Computed values

triclinic Ag₈Hg₃Sn₄ReSe₁₆ (P1, triclinic) was studied in DFT-HSE06, where its calculated energy band gap equals 0.53 eV.